Simulation summary

Task: estimate the r2SCAN result for full-Heusler SnCo2V.
Answer: density of states within about 0.4 eV of the Fermi level 0.635 states/eV per atom, spin polarisation near the Fermi level 98.43 % and largest spin moment on one atom 1.189 μB